Relaxed structures from a DFT study of Cd on Ga's site next to Cd on Ga's site in GaN (P63mc)

They can include metastable forms and reference structures, such as a clean host or a free molecule. Learned potentials proposed many of the starting structures, and made any amorphous part.

A periodic cell (Cd2Ga148N150, net moment 2 μB), relaxed in r2SCAN:
300
Lattice="15.919 0 0 -7.9595 13.7863 0 0 0 15.5531" pbc="T T T"
Ga 3.184 1.84 0
Ga 6.368 1.838 0.002
Ga 9.551 1.836 0.002
Ga 12.735 1.837 -0.002
Ga -1.59 4.594 0.002
Ga 1.591 4.595 0
Ga 4.774 4.594 0
Ga 7.959 4.59 0.004
Ga 11.145 4.587 0.006
Ga -3.176 7.348 0.009
Ga 6.362 7.345 0.008
Ga 9.557 7.344 0.017
Ga 0.002 7.351 0.002
Ga -4.766 10.109 0.017
Ga -1.584 10.112 0.006
Ga 1.592 10.111 -0.002
Ga 4.769 10.112 0.002
Ga -6.364 12.875 0.008
Ga -3.179 12.87 0.004
Ga 0.001 12.868 0.002
Ga 6.362 12.872 0.002
N -0.001 1.841 1.949
N 12.731 1.84 1.95
N 3.18 7.352 1.949
N 1.588 10.112 1.95
N 4.765 10.114 1.949
N 3.177 12.871 1.947
N 6.358 12.874 1.949
N 3.184 1.84 1.952
N 6.366 1.838 1.954
N 9.549 1.839 1.954
N -1.592 4.596 1.954
N 1.59 4.596 1.953
N 4.773 4.594 1.952
N 7.958 4.589 1.953
N 11.142 4.591 1.956
N 6.361 7.346 1.954
N 9.551 7.349 1.968
N -3.18 7.35 1.956
N -0.001 7.352 1.954
N -4.773 10.111 1.968
N -1.589 10.113 1.956
N 7.958 10.111 1.951
N -6.366 12.875 1.953
N -3.18 12.871 1.953
N -0.002 12.869 1.954
Ga 1.59 0.925 2.59
Ga 4.774 0.921 2.592
Ga 7.958 0.92 2.593
Ga 11.141 0.92 2.59
Ga 14.324 0.925 2.586
Ga -0.001 3.677 2.592
Ga 3.182 3.677 2.591
Ga 6.365 3.676 2.592
Ga 9.55 3.675 2.595
Ga 12.735 3.676 2.592
Ga -1.591 6.433 2.597
Ga 1.59 6.434 2.592
Ga 4.769 6.432 2.59
Ga 7.954 6.428 2.585
Ga 11.148 6.43 2.59
Ga -3.178 9.188 2.59
Ga 0 9.191 2.592
Ga 3.177 9.19 2.586
Ga 6.359 9.19 2.574
Ga 9.547 9.193 2.601
Ga -1.592 11.95 2.595
Ga 1.589 11.949 2.59
Ga -4.774 11.955 2.585
Ga 4.768 11.952 2.584
Ga 7.955 11.955 2.574
N 1.589 0.93 4.54
N 4.773 0.923 4.544
N 7.956 0.921 4.546
N 11.138 0.923 4.542
N 14.322 0.934 4.534
N -0.002 3.679 4.544
N 3.18 3.678 4.543
N 6.362 3.676 4.544
N 9.548 3.678 4.548
N 12.735 3.679 4.543
N -1.592 6.433 4.549
N 1.588 6.433 4.544
N 4.765 6.43 4.54
N 7.947 6.425 4.528
N 11.153 6.428 4.535
N -3.175 9.185 4.535
N -0.003 9.19 4.543
N 3.168 9.188 4.534
N 6.342 9.185 4.519
N -1.596 11.95 4.548
N -4.775 11.963 4.528
N 1.586 11.95 4.542
N 4.764 11.954 4.531
N 7.952 11.973 4.519
N 9.541 9.196 4.567
Ga -0.004 1.842 5.182
Ga 3.182 1.841 5.182
Ga 6.365 1.84 5.183
Ga 9.548 1.84 5.184
Ga 12.73 1.843 5.18
Ga -1.594 4.596 5.185
Ga 1.589 4.597 5.182
Ga 4.772 4.595 5.182
Ga 7.954 4.594 5.185
Ga 11.143 4.594 5.185
Ga 6.362 7.349 5.166
Ga 9.547 7.33 5.165
Ga -3.185 7.353 5.186
Ga -0.002 7.354 5.185
Ga 3.178 7.354 5.182
Ga -4.758 10.124 5.165
Ga -1.591 10.11 5.185
Ga 1.585 10.112 5.18
Ga 4.755 10.115 5.163
Ga 7.917 10.134 5.156
Ga -6.368 12.873 5.166
Ga -3.186 12.872 5.185
Ga -0.004 12.869 5.184
Ga 3.176 12.871 5.181
Ga 6.352 12.881 5.163
N -0.004 1.844 7.136
N 3.183 1.845 7.135
N 6.365 1.839 7.136
N 9.544 1.838 7.137
N 12.722 1.847 7.131
N -1.592 4.596 7.139
N 1.589 4.597 7.136
N 4.769 4.592 7.135
N 7.941 4.567 7.138
N 11.153 4.566 7.136
N 9.55 7.151 7.077
N 6.36 7.339 7.114
N -3.184 7.353 7.143
N -0.001 7.352 7.139
N 3.176 7.353 7.136
N -1.562 10.115 7.136
N 1.577 10.116 7.131
N 4.703 10.127 7.105
N -4.602 10.212 7.077
N 7.745 10.233 7.06
N -6.36 12.88 7.114
N -3.169 12.897 7.138
N -0.004 12.873 7.137
N 3.166 12.877 7.133
N 6.316 12.921 7.105
Ga 6.281 9.191 7.735
Ga 7.915 12.023 7.735
Ga 1.589 0.927 7.774
Ga 4.774 0.934 7.78
Ga 7.956 0.921 7.776
Ga 11.136 0.924 7.774
Ga 14.311 0.943 7.775
Ga 0 3.68 7.776
Ga 3.178 3.68 7.776
Ga 6.353 3.669 7.78
Ga 9.548 3.674 7.776
Ga 12.74 3.672 7.779
Ga -1.591 6.433 7.779
Ga 1.589 6.432 7.776
Ga 4.768 6.432 7.774
Ga 7.939 6.408 7.779
Ga 11.155 6.403 7.782
Ga -3.152 9.196 7.782
Ga 0.006 9.188 7.779
Ga 3.154 9.192 7.775
Cd 9.5 9.22 7.768
Ga -4.764 11.978 7.779
Ga -1.592 11.951 7.776
Ga 1.584 11.951 7.774
Ga 4.761 11.956 7.76
N 6.175 9.085 9.639
N 7.954 12.168 9.639
N 4.778 0.925 9.733
N 7.957 0.92 9.73
N 11.138 0.922 9.729
N 1.607 0.952 9.726
N 14.308 0.959 9.726
N 0.001 3.681 9.729
N 3.181 3.678 9.728
N 6.363 3.671 9.733
N 9.55 3.673 9.732
N 12.741 3.675 9.731
N -1.587 6.43 9.733
N 1.588 6.43 9.729
N 4.755 6.404 9.726
N 7.96 6.427 9.738
N 11.171 6.395 9.735
N -3.136 9.186 9.735
N 0.003 9.186 9.731
N 3.139 9.187 9.726
N -4.77 11.95 9.738
N -1.59 11.951 9.732
N 1.587 11.951 9.729
N 4.771 11.95 9.72
N 9.764 9.068 9.893
Ga -0.001 1.843 10.365
Ga 3.191 1.848 10.374
Ga 6.37 1.836 10.374
Ga 9.547 1.835 10.37
Ga 12.724 1.846 10.374
Ga -1.59 4.594 10.371
Ga 1.591 4.596 10.37
Ga 4.771 4.583 10.374
Ga 7.955 4.586 10.374
Ga 11.151 4.571 10.378
Ga -3.176 7.348 10.376
Ga 6.348 7.331 10.366
Ga 9.583 7.269 10.429
Ga 0.002 7.351 10.371
Ga 3.179 7.351 10.365
Ga -4.688 10.124 10.429
Ga -1.567 10.115 10.378
Ga 1.579 10.115 10.374
Ga 4.736 10.104 10.36
Cd 7.932 10.126 10.36
Ga -6.359 12.895 10.366
Ga -3.178 12.875 10.374
Ga 0 12.871 10.37
Ga 3.181 12.868 10.364
Ga 6.353 12.904 10.36
N 0.001 1.838 12.319
N 3.187 1.84 12.325
N 6.369 1.837 12.325
N 9.551 1.835 12.323
N 12.734 1.835 12.325
N -1.591 4.593 12.324
N 1.593 4.595 12.322
N 4.775 4.591 12.325
N 7.959 4.589 12.327
N 11.148 4.584 12.33
N 6.368 7.347 12.323
N -3.18 7.35 12.332
N 0.003 7.352 12.324
N 3.184 7.352 12.319
N -1.58 10.111 12.33
N 1.593 10.112 12.325
N 4.779 10.106 12.318
N -6.362 12.869 12.323
N -3.179 12.871 12.327
N 0.002 12.868 12.323
N 3.186 12.866 12.318
N 6.372 12.866 12.318
N 9.56 7.32 12.372
N -4.744 10.118 12.372
N 7.98 10.098 12.532
Ga 1.593 0.922 12.96
Ga 4.778 0.921 12.965
Ga 7.961 0.918 12.964
Ga 11.143 0.916 12.961
Ga 14.328 0.917 12.959
Ga 0.001 3.675 12.961
Ga 3.183 3.677 12.965
Ga 6.367 3.673 12.965
Ga 9.552 3.672 12.966
Ga 12.74 3.67 12.967
Ga -1.587 6.43 12.964
Ga 1.594 6.433 12.961
Ga 4.774 6.431 12.96
Ga 7.953 6.425 12.98
Ga 11.158 6.416 12.985
Ga -3.162 9.186 12.985
Ga 0.008 9.189 12.967
Ga 3.186 9.19 12.959
Ga 6.361 9.179 12.989
Ga 9.583 9.172 12.998
Ga -1.588 11.95 12.966
Ga 1.594 11.949 12.961
Ga 4.78 11.945 12.955
Ga -4.772 11.957 12.98
Ga 7.966 11.959 12.989
N 1.594 0.923 14.912
N 4.777 0.921 14.916
N 7.959 0.919 14.916
N 11.142 0.919 14.913
N 14.327 0.922 14.911
N 0.001 3.676 14.913
N 3.183 3.677 14.916
N 6.366 3.674 14.916
N 9.552 3.674 14.917
N 12.738 3.674 14.917
N -1.587 6.431 14.916
N 1.592 6.432 14.913
N 4.773 6.429 14.912
N 7.958 6.43 14.93
N 11.152 6.425 14.933
N -3.172 9.187 14.933
N 0.003 9.189 14.917
N 3.181 9.19 14.911
N 6.355 9.182 14.941
N -1.59 11.949 14.917
N 1.591 11.949 14.913
N 4.775 11.948 14.909
N -4.773 11.951 14.93
N 7.961 11.963 14.941
N 9.574 9.178 14.953
Ga 7.965 10.106 15.542
Ga 3.183 12.867 15.549
Ga 0 1.839 15.55
Ga 3.183 7.352 15.55

A periodic cell (Cd2Ga148N150, charge -1, net moment 1 μB), relaxed in r2SCAN:
300
Lattice="15.919 0 0 -7.9595 13.7863 0 0 0 15.5531" pbc="T T T"
Cd 0.051 1.808 0.001
Ga 6.391 1.838 0
Ga 9.544 1.839 0.002
Ga 12.71 1.826 0.001
Ga -1.594 4.623 0.001
Ga 7.961 4.597 0.001
Ga 11.146 4.594 0.002
Ga 9.55 7.35 0.001
Ga -3.189 7.358 0.002
Ga 3.194 7.363 0.002
Ga 6.37 7.351 0
Ga -4.764 10.089 0
Ga 4.772 10.095 0.002
N 3.374 1.953 1.863
N -6.373 12.644 1.863
N -3.185 12.867 1.944
N 6.411 1.843 1.951
N 9.546 1.842 1.955
N 12.685 1.842 1.959
N -1.62 4.636 1.959
N 1.591 4.607 1.961
N 4.798 4.633 1.95
N 7.964 4.599 1.953
N 11.139 4.598 1.957
N 9.55 7.346 1.953
N -3.19 7.354 1.955
N 0 7.359 1.956
N 3.187 7.361 1.957
N 6.369 7.351 1.952
N -4.759 10.069 1.951
N -1.591 10.109 1.953
N 1.591 10.11 1.953
N 4.77 10.103 1.957
N 7.937 10.071 1.95
N 0.001 12.866 1.953
N 3.178 12.864 1.956
N 6.357 12.861 1.961
N -0.224 1.967 2.13
Cd 1.623 0.901 2.573
Ga 4.805 0.933 2.576
Ga 7.969 0.916 2.596
Ga 11.119 0.915 2.598
Ga 14.24 0.9 2.649
Ga 3.207 3.699 2.581
Ga 6.368 3.68 2.584
Ga 9.549 3.678 2.592
Ga 12.731 3.678 2.595
Ga -0.028 3.761 2.649
Ga 1.596 6.442 2.594
Ga 4.781 6.447 2.594
Ga 7.958 6.434 2.591
Ga 11.141 6.434 2.592
Ga -1.601 6.456 2.598
Ga -3.177 9.183 2.596
Ga 0 9.195 2.591
Ga 3.179 9.193 2.596
Ga 6.359 9.179 2.594
Ga 9.548 9.188 2.584
Ga -4.773 11.915 2.576
Ga 1.588 11.945 2.592
Ga 4.77 11.939 2.594
Ga 7.952 11.916 2.581
Ga -1.597 11.95 2.585
N 4.77 0.925 4.54
N 7.956 0.918 4.549
N 3.182 3.685 4.546
N 6.366 3.679 4.542
N 9.548 3.677 4.547
N 4.774 6.44 4.549
N 7.957 6.435 4.546
N 11.14 6.436 4.547
N -3.185 9.194 4.549
N -0.003 9.195 4.546
N 3.178 9.193 4.549
N 6.361 9.188 4.549
N 9.548 9.191 4.542
N -4.784 11.949 4.54
N 1.586 11.948 4.546
N 7.951 11.944 4.546
N -1.598 11.951 4.542
N 11.128 0.918 4.553
N 14.292 0.909 4.598
N -0.009 3.711 4.598
N 12.731 3.678 4.555
N -1.599 6.446 4.553
N 1.591 6.442 4.551
N 4.767 11.944 4.551
N 1.569 0.932 4.757
Ga 6.361 1.839 5.179
Ga 9.542 1.84 5.189
Ga 12.712 1.842 5.206
Ga -0.033 1.856 5.215
Ga 3.184 1.851 5.206
Ga -1.607 4.613 5.206
Ga 1.597 4.605 5.2
Ga 4.774 4.599 5.18
Ga 7.956 4.596 5.182
Ga 11.138 4.598 5.185
Ga -3.19 7.359 5.189
Ga -0.002 7.358 5.187
Ga 3.182 7.357 5.186
Ga 6.366 7.353 5.187
Ga 9.548 7.355 5.182
Ga -4.78 10.114 5.179
Ga -1.595 10.115 5.183
Ga 1.588 10.112 5.186
Ga 4.771 10.108 5.186
Ga 7.955 10.109 5.18
Ga -6.379 12.859 5.206
Ga -3.195 12.873 5.174
Ga -0.006 12.867 5.183
Ga 3.178 12.866 5.187
Ga 6.362 12.857 5.2
N 6.368 1.84 7.134
N 9.546 1.84 7.141
N 4.778 4.601 7.135
N 7.958 4.597 7.136
N 11.137 4.598 7.139
N -3.189 7.355 7.141
N -0.003 7.356 7.14
N 3.183 7.356 7.139
N 6.367 7.352 7.139
N 9.549 7.352 7.136
N -4.777 10.108 7.134
N -1.593 10.111 7.136
N 1.589 10.111 7.139
N 4.772 10.109 7.139
N 7.955 10.105 7.135
N -3.186 12.868 7.131
N -0.002 12.867 7.136
N 3.179 12.867 7.14
N 3.194 1.849 7.163
N 12.721 1.842 7.155
N -0.025 1.852 7.174
N -1.603 4.605 7.156
N 1.592 4.601 7.152
N -6.372 12.852 7.163
N 6.362 12.864 7.152
Ga 1.584 0.923 7.762
Ga 4.779 0.919 7.776
Ga 7.956 0.919 7.774
Ga 11.134 0.918 7.783
Ga 14.316 0.92 7.792
Ga -0.007 3.684 7.792
Ga 3.187 3.684 7.783
Ga 6.366 3.678 7.772
Ga 9.548 3.678 7.778
Ga 12.727 3.681 7.785
Ga -1.596 6.442 7.783
Ga 1.59 6.439 7.78
Ga 4.775 6.435 7.776
Ga 7.958 6.434 7.776
Ga 11.14 6.435 7.778
Ga -3.186 9.193 7.774
Ga -0.003 9.193 7.779
Ga 3.181 9.192 7.779
Ga 6.365 9.19 7.776
Ga 9.549 9.191 7.772
Ga -4.774 11.945 7.776
Ga -1.595 11.95 7.772
Ga 1.588 11.948 7.779
Ga 4.769 11.946 7.78
Ga 7.954 11.94 7.783
N 1.591 0.919 9.724
N 4.784 0.916 9.724
N 7.961 0.918 9.726
N 11.139 0.916 9.732
N 14.323 0.918 9.742
N -0.001 3.68 9.742
N 3.188 3.684 9.728
N 6.37 3.678 9.724
N 9.551 3.677 9.73
N 12.73 3.679 9.732
N -1.592 6.438 9.732
N 1.591 6.441 9.728
N 4.776 6.436 9.727
N 7.96 6.433 9.729
N 11.142 6.433 9.73
N -3.182 9.189 9.726
N 0 9.191 9.73
N 3.182 9.191 9.73
N 6.365 9.189 9.727
N 9.551 9.187 9.724
N -4.769 11.942 9.724
N -1.589 11.946 9.724
N 1.591 11.947 9.73
N 4.769 11.944 9.728
N 7.955 11.94 9.728
Ga 0.002 1.836 10.381
Ga 3.189 1.84 10.352
Ga 6.371 1.84 10.363
Ga 9.55 1.838 10.37
Ga 12.73 1.84 10.37
Ga -1.596 4.598 10.37
Ga 1.595 4.601 10.364
Ga 4.779 4.598 10.368
Ga 7.959 4.595 10.369
Ga 11.142 4.596 10.375
Ga -3.185 7.353 10.37
Ga 0 7.354 10.374
Ga 3.184 7.354 10.37
Ga 6.367 7.352 10.368
Ga 9.551 7.352 10.369
Ga -4.776 10.105 10.363
Ga -1.592 10.11 10.368
Ga 1.591 10.11 10.371
Ga 4.775 10.108 10.37
Ga 7.959 10.105 10.368
Ga -6.367 12.862 10.352
Ga -3.181 12.865 10.362
Ga -0.001 12.867 10.368
Ga 3.183 12.866 10.374
Ga 6.364 12.861 10.364
N 0.009 1.833 12.341
N 3.207 1.846 12.293
N 6.381 1.842 12.31
N 9.553 1.839 12.319
N 12.726 1.843 12.312
N -1.601 4.6 12.312
N 1.603 4.606 12.303
N 4.786 4.6 12.315
N 7.963 4.596 12.321
N 11.143 4.595 12.326
N 9.552 7.349 12.321
N -3.184 7.35 12.319
N 0.001 7.352 12.324
N 3.187 7.354 12.319
N 6.37 7.351 12.319
N -4.773 10.095 12.31
N -1.59 10.107 12.319
N 1.593 10.109 12.322
N 4.776 10.105 12.319
N 7.96 10.098 12.315
N -6.363 12.842 12.293
N -3.176 12.862 12.307
N 0.003 12.866 12.319
N 3.185 12.866 12.324
N 6.364 12.851 12.303
Ga 1.631 0.896 12.938
Ga 4.79 0.916 12.943
Ga 3.187 3.681 12.945
Ga -4.766 11.936 12.943
Ga 7.957 11.943 12.945
Ga 7.964 0.919 12.959
Ga 11.144 0.919 12.966
Ga 14.312 0.903 12.953
Ga 0.006 3.696 12.953
Ga 6.37 3.676 12.96
Ga 9.553 3.675 12.963
Ga 12.739 3.674 12.967
Ga -1.592 6.432 12.966
Ga 1.597 6.434 12.966
Ga 4.778 6.434 12.96
Ga 7.96 6.433 12.96
Ga 11.145 6.432 12.963
Ga -3.182 9.187 12.959
Ga 0.001 9.189 12.963
Ga 3.185 9.189 12.962
Ga 6.368 9.188 12.96
Ga 9.553 9.188 12.96
Ga -1.589 11.946 12.96
Ga 1.593 11.947 12.963
Ga 4.777 11.943 12.966
N 1.81 0.792 14.834
N 14.156 0.812 14.856
N 4.845 0.905 14.881
N 7.97 0.915 14.908
N 11.109 0.914 14.914
N 3.19 3.695 14.889
N 6.373 3.678 14.913
N 9.551 3.678 14.916
N 12.736 3.675 14.921
N 0.006 3.877 14.856
N 4.781 6.439 14.911
N 7.961 6.432 14.912
N 11.142 6.432 14.916
N -1.605 6.465 14.914
N 1.611 6.47 14.916
N -3.175 9.183 14.908
N 0.002 9.194 14.914
N 3.182 9.191 14.913
N 6.365 9.183 14.911
N 9.552 9.184 14.913
N -4.729 11.894 14.881
N -1.58 11.941 14.911
N 1.59 11.944 14.914
N 4.753 11.912 14.916
N 7.946 11.932 14.889
Ga 3.26 1.842 15.514
Ga -6.334 12.799 15.514
Ga -3.179 12.864 15.537
Ga 1.605 4.626 15.55
Ga 4.778 4.599 15.551
Ga 0.002 7.355 15.551
Ga -1.59 10.108 15.551
Ga 1.593 10.109 15.551
Ga 7.957 10.105 15.551
Ga 6.347 12.84 15.55
Ga 0.002 12.866 15.551
Ga 3.183 12.864 15.551
